Calculated properties

According to r2SCAN, Zn₃Pd₂Ni (P4/mmm, tetragonal) has an absorption of a small sphere in water (400 to 700 nm) of 24 μm²/μm³ and an absorption of a small sphere in water (700 to 1350 nm) of 5.4 μm²/μm³. According to r2SCAN, La4RhIn3 (P4/mmm) has an absorption of a small sphere in water (400 to 700 nm) of 17 μm²/μm³ and an absorption of a small sphere in water (700 to 1350 nm) of 5.6 μm²/μm³. According to r2SCAN, Sn₂In₂Ba₃ (Immm, orthorhombic) has an absorption of a small sphere in water (400 to 700 nm) of 14 μm²/μm³ and an absorption of a small sphere in water (700 to 1350 nm) of 4.4 μm²/μm³. According to r2SCAN, Nb6MoIr (Amm2) has an absorption of a small sphere in water (400 to 700 nm) of 11 μm²/μm³ and an absorption of a small sphere in water (700 to 1350 nm) of 2.9 μm²/μm³. According to r2SCAN, IrRhW₂ (Pmmm, orthorhombic) has an absorption of a small sphere in water (400 to 700 nm) of 8.5 μm²/μm³ and an absorption of a small sphere in water (700 to 1350 nm) of 4.2 μm²/μm³. According to r2SCAN, Ti5Ga2Al (I4/mmm) has an absorption of a small sphere in water (400 to 700 nm) of 16 μm²/μm³ and an absorption of a small sphere in water (700 to 1350 nm) of 5.0 μm²/μm³. According to r2SCAN, Ga₅Ru₆Hf (Cmmm, orthorhombic) has an absorption of a small sphere in water (400 to 700 nm) of 12 μm²/μm³ and an absorption of a small sphere in water (700 to 1350 nm) of 10 μm²/μm³. According to r2SCAN, ScPd2In7 (I4/mmm) has an absorption of a small sphere in water (400 to 700 nm) of 12 μm²/μm³ and an absorption of a small sphere in water (700 to 1350 nm) of 4.1 μm²/μm³.